Simulation summary

Compound & Symmetry & System & Theory & Remark & Surface formation energy [J/m²] \\
\hline
Ba8Au2P & C2/m & (100) surface, 13.2 Å film & MACE-MPA-0 (machine-learned potential) & doubtful: the cells may differ in a second way, such as a distortion that only some of them made, so their differences needn't come from the stated change & 0.19 \\